Computed values

RPBE run on Ga diffusion in bulk Cu (remark: the same calculation in r2SCAN missed its lab check) finished: diffusion activation energy Q, including any defect formation = 1.61 eV